Simulation summary

Compound, Symmetry, Method, D_calc [g/cc], Energy relative to the most stable decomposition products [meV/atom], Cohesive energy [eV atom⁻¹], N(EF) [per eV per atom]
Y4Rh7Ge6, I4/mmm, r²SCAN, 8.29, 66, 5.51, 0.39